Simulation summary

Within r2SCAN meta-GGA, a C vacancy near the interface of SiO2 on 4H-SiC(11-20) (3.8 Å into the 4H-SiC from interface 2, at a site bonded to 4 Si) (remark: one site in one model; includes a wider rearrangement of the stack; the carrier is trapped on other atoms nearby; the same calculation in HSE06 missed its lab check) is found to have an effective correlation energy U (charge -1) of -0.24 eV and an effective correlation energy U (charge -2) of 1.17 eV.
N occupying the oxygen site in underdense a-InGaZnO4 (ρ = 5.24 g cm⁻³) (mean across sites) was studied in HSE06 hybrid DFT (remark: a learned potential made the glass; not checked against measurements, and a related check on crystals missed; a single hole may be bound too weakly), where its effective correlation energy U equals 0.48 eV.